Calculated properties

## wurtzite AlN with B on 8.33% of the cation sites, (0001) film at -3% biaxial strain, one quasi-random Al44B4N48 cell
r2SCAN+rVV10 results
volume/cation: 19.04 Å³
c/a ratio: 1.679
mean u parameter: 0.3742
σ$_{∥}$ (mean in-plane stress, tensile positive): -17.2 GPa

## breaking of the Ge-O bond of Ge(OH)$_{3}$-OH with HCl as the aqueous etchant, associative mechanism, 3 additional explicit waters, preformed etchant complex at 1 mol/L
LC-ωPBE-D3(BJ)/SMD//B3LYP-D4 results
remark: this method missed its lab check
maximum Gibbs energy rise from the reactants or any minimum to a later transition state at 25 °C: 31.2 kJ mol⁻¹
decadic logarithm of the Eyring–Polanyi rate per bond in s⁻¹ at 25 °C with the pre-formed etchant complex at 1 mol dm⁻³: 7.3

## gas-phase reaction Si2Cl6 → 2 SiCl3
rev-vdW-DF2//PBE0-D3(BJ) results
remark: not checked against measurements
reaction enthalpy Δ$_{r}$H at T = 298 K: 286.1 kJ mol⁻¹

## aqueous cleavage of the Si-C bond of Si(OH)3-CH2NH2 (a cluster model of a low-k film, as made or after a plasma) by HF, with 3 extra explicit water molecules and 1 M etchant, via an associative route
ωB97M-V/C-PCM//B3LYP-D4 results
remark: this method missed its lab check
ΔG of the reactant complex vs. separated reactants (25 °C): -31.9 kJ mol⁻¹
G(TS1) − G(separated reactants) for Si–F formation at 25 °C: -2.3 kJ mol⁻¹
ΔG$_{IM}$ relative to the sum of the isolated reactants (adduct intermediate, T = 25 °C): -24.2 kJ mol⁻¹
ΔG of TS2 vs. separated reactants (Si–C cleavage + H transfer, 25 °C): 71.6 kJ mol⁻¹
G$_{rel}$ of the product complex (25 °C, reference: infinitely separated reactants): -127.6 kJ mol⁻¹

## bare Ru(0001) surface, reaction Ru(dmpd)2 → C14H21Ru* + H* (by C-H scission; Ru(dmpd)2 = bis(2,4-dimethylpentadienyl)ruthenium) at a full inhibitor layer of acetic acid (bound by AcOH → C2H3O2* + ½ H2; 7.6 per nm²), 1.57 nm² periodic slab, gas held at 10 Pa
transition-state theory on optB88-vdW//r2SCAN+rVV10 results
remark: not checked against measurements; from a constrained structure, not a true saddle; the inhibitors move aside, over an unknown barrier; with estimated vibrations
activation energy for reaction out of the adsorbed state from the Arrhenius equation at 250 °C: 4.36 eV
base-10 logarithm of the unimolecular rate constant from the adsorbed state in s⁻¹ at 250 °C: -29.7
log10 of the probability of reaction per gas-surface collision at 250 °C: -43.3

## step in which adsorbed CH$_{3}$CH and adsorbed O react to give adsorbed CH$_{3}$C and adsorbed OH on Mo(111)
rev-vdW-DF2 results
remark: not checked against measurements
reaction energy with each species adsorbed separately: 0.00 eV

## a-InGaZnO$_{4}$ surface, OH coverage 6.9 nm⁻², reaction O-H* + O-Sn(NMe2)3* → (O)2Sn(NMe2)2* + HNMe2 (later ligand exchange; following O-H* + Sn(NMe2)4 → O-Sn(NMe2)3* + HNMe2; the grafted Sn is bonded to two O of the surface), A = 1.16 nm² per surface cell
transition-state theory on RPBE//r2SCAN+rVV10 results
remark: r2SCAN+rVV10 missed its lab check on barriers; one patch of a glass that a learned potential made; the products lie above the transition state
log10 of k in 1/s for the activated step at a temperature of 100 °C: 5.9
log10 of k in 1/s for the activated step at a temperature of 200 °C: 7.2
log10 of k in 1/s for the activated step at a temperature of 300 °C: 8.0
log10 of k in 1/s for the activated step at a temperature of 400 °C: 8.6

## lutetium monosilicide (LuSi) in Cmcm, #63, no deviation from stoichiometry
RPBE + transition-state theory with r2SCAN vibrations results
remark: the same calculation in r2SCAN missed its lab check on diffusion in compounds; a lower path may exist
E$_{a}$ of the net-transport (non-tracer) diffusivity of Si along b at 300 °C: 4.48 eV
base-10 logarithm of the net-transport diffusion coefficient of silicon along [010], as distinct from its tracer value, in cm²/s at 100 °C: -59.7
base-10 logarithm of the net-transport diffusion coefficient of silicon along [010], as distinct from its tracer value, in cm²/s at 300 °C: -38.6
base-10 logarithm of the net-transport diffusion coefficient of silicon along [010], as distinct from its tracer value, in cm²/s at 400 °C: -32.8

## the reaction CH2C(CH)CH* → CH2CCH* + CH* on Ru/Si-terminated CsCl-type RuSi(110)
optB88-vdW//rev-vdW-DF2 results
remark: the same calculation in rev-vdW-DF2 missed its lab check
activation energy (E$_{a}$) relative to the adsorbed reactant state: 1.05 eV

## gas-phase dissociative electron attachment e⁻ + Ru(NMe2) → Ru⁻ + NMe2
CCSD(T)//ωB97X-D3(BJ) results
remark: not checked against measurements; an atom's spin-orbit lowering may be too small
thermochemical threshold at 0 K: 1.27 eV

## clean TiN(100), Ru atom (in C8H10O2Ru; bonded to 6 C, and to Ti of the surface) of the adsorbed product of the step Ru(dmbd)(CO)3 → Ru(dmbd)(CO)2* + CO* (dmbd = 2,3-dimethylbutadiene), adsorbed at an areal density of 0.86/nm²
RPBE ΔSCF on r2SCAN+rVV10 geometries results
remark: not checked against measurements; the product may have lower forms; less sure for a transition metal in a compound
core-level Ru 3d5/2 binding-energy shift (relative to Ru bonded to 7 C in gaseous Ru(dmbd)(CO)3, after adding the adsorbate-free surface's work function): -4.14 eV

## gaseous RuMeF3, name: trifluoro(methyl)ruthenium
PBE0-D3(BJ)//ωB97X-D3(BJ) results
remark: not checked against measurements; a ground state's spin is unsure; lacks the spin-orbit correction
adiabatic ionization potential with rearrangement of the cation: 9.93 eV